{"formula": "C₁₇H₁₀FN₃O₂", "sg": "P1̄", "case": "at 4.5 GPa", "xc": "HSE06+D3(BJ)", "remark": "doubtful: the cell isn't fully relaxed; without LO-TO splitting", "highest zone-center phonon [cm-1]": 3333}